Calculated properties

When HfMoRhZr (space group P4mm) is calculated with r2SCAN+D3(BJ)-ATM+SOC, the electronic density of states near the Fermi level (within about 0.4 eV) is 0.755 states/eV per atom.

We ran r2SCAN+SOC on a substitutional Au impurity at the Ni site (3-fold site) in B6Ni12Sr (space group R-3m) (Au doping level: 4.17%) and found that its electronic density of states near the Fermi level (within about 0.4 eV) is 0.477 states/eV per atom.

We ran rVV10 on Mo3S4Se2Te2Ti (space group Cm) and found that its electronic density of states near the Fermi level (within about 0.4 eV) is 0.509 states/eV per atom.

When GaPd8Te2 (space group P-1) is calculated with EV93, the electronic density of states near the Fermi level (within about 0.4 eV) is 0.423 states/eV per atom.

We ran LDA on neutral antisite Y on the In sublattice in InPY2 (space group R-3m) (simulation box of 28 atoms) and found that its electronic density of states near the Fermi level (within about 0.4 eV) is 0.652 states/eV per atom.

When As2Ta9Te16 (space group P1) (middle dopant pair) is calculated with rVV10, the electronic density of states near the Fermi level (within about 0.4 eV) is 0.419 states/eV per atom.

When a neutral N vacancy in BNTi2 (space group Cmcm) (simulation box of 32 atoms) is calculated with HSE12, the electronic density of states near the Fermi level (within about 0.4 eV) is 0.250 states/eV per atom.

When neutral antisite I on the Yb sublattice in Bi2IO4Yb (space group P4/mmm) (simulation box of 32 atoms) is calculated with r2SCAN (remark: doubtful), the electronic density of states near the Fermi level (within about 0.4 eV) is 1.454 states/eV per atom.

We ran HSE06 on a substitutional Co impurity at the Ni site in B2NiTi2 (space group P4/mbm) (1/8 substitution) and found that its electronic density of states near the Fermi level (within about 0.4 eV) is 0.324 states/eV per atom.

When Zr substituting for Nb in TiNb2Sn (space group P42/mmc) (1 in 16) is calculated with HSE06, the electronic density of states near the Fermi level (within about 0.4 eV) is 0.877 states/eV per atom.

When a neutral Fe vacancy in Ca3FeN3 (space group P63/m) (28-atom cell) is calculated with HSE06, the electronic density of states near the Fermi level (within about 0.4 eV) is 0.120 states/eV per atom, the M_tot per cell is 0.082 μ_B and the highest spin moment of any atom is 2.128 μ_B.

When Ag substituting for Ir in Mg3Ir2Cu (space group C2/m) (1 in 8) is calculated with PBEsol, the electronic density of states near the Fermi level (within about 0.4 eV) is 0.301 states/eV per atom.

We ran PBEsol on a substitutional Bi impurity at the Sn site in MoRh6Sn (space group P4/mmm) (1/4 substitution) and found that its electronic density of states near the Fermi level (within about 0.4 eV) is 0.703 states/eV per atom.

We ran HSE06 on Bi substituting for Ti (site 2 of 2) in TiAl3 (space group I4/mmm) (12.5% Bi) and found that its electronic density of states near the Fermi level (within about 0.4 eV) is 0.297 states/eV per atom.

When Au substituting for Zn (site 2 of 2) in MgRh4Zn2Ge (space group P4/mmm) (1 in 8) is calculated with PBEsol, the electronic density of states near the Fermi level (within about 0.4 eV) is 0.403 states/eV per atom.

We ran r2SCAN+SOC on MoNb3Ta (space group P-1) and found that its electronic density of states near the Fermi level (within about 0.4 eV) is 1.066 states/eV per atom.

When Ga2La2Ni3 (space group P2_1/m) is calculated with HISS, the electronic density of states near the Fermi level (within about 0.4 eV) is 0.465 states/eV per atom.

When a substitutional As impurity at the Se site in PdSe (space group P4_2/mmc) (As doping level: 12.5%) is calculated with r2SCAN, the electronic density of states near the Fermi level (within about 0.4 eV) is 0.516 states/eV per atom.

When a neutral Ni-on-Co antisite in Fe5Co4Ni (space group P4/m) (30-atom cell) is calculated with SOGGA, the electronic density of states near the Fermi level (within about 0.4 eV) is 0.989 states/eV per atom, the spin polarization around the Fermi energy is -67.89 %, the M_tot per cell is 62.77 μ_B and the highest spin moment of any atom is 2.708 μ_B.

When a substitutional Ga impurity at the Al site in D019 Al3Y (space group P6_3/mmc) (1/18 substitution) is calculated with LDA, the electronic density of states near the Fermi level (within about 0.4 eV) is 0.331 states/eV per atom.

We ran PBEsol on HfNiSi2 (space group P4/nmm) and found that its electronic density of states near the Fermi level (within about 0.4 eV) is 0.596 states/eV per atom.

We ran r2SCAN on a neutral N interstitial defect in IrPt2Zr (space group P4/mmm) (simulation box of 32 atoms) and found that its electronic density of states near the Fermi level (within about 0.4 eV) is 0.472 states/eV per atom.

When a substitutional Al impurity at the Si site in CoPdSi (space group P4/nmm) (1/8 substitution) is calculated with LDA, the electronic density of states near the Fermi level (within about 0.4 eV) is 0.932 states/eV per atom, the spin polarization around the Fermi energy is -27.82 %, the M_tot per cell is 2.939 μ_B and the highest spin moment of any atom is 0.523 μ_B.

When a neutral Ca vacancy in Al7Au3Ca (space group R-3c) (simulation box of 44 atoms) is calculated with r2SCAN+D3(BJ), the electronic density of states near the Fermi level (within about 0.4 eV) is 0.336 states/eV per atom.